DFT results

formula; system; method; remark; harmonic wavenumber [cm-1]
(101)-oriented alpha-cristobalite SiO₂ with 4.9 Q3 Si-OH surface sites per nm²; "band of the Sn-O stretch of OH bonded to Sn (the higher in wavenumber of 2 such; one mode per cell) at the reacting site before the step Sn-O-H* + HfCl4 → Sn-O-HfCl3* + HCl (earlier: SnCl4 binds at O-H and loses Cl as HCl, then H2O replaces the grafted group's Cl with OH, releasing HCl (three times)), cell area 1.6 nm²"; r²SCAN+rVV10; such values missed their lab check in r2SCAN+rVV10; 629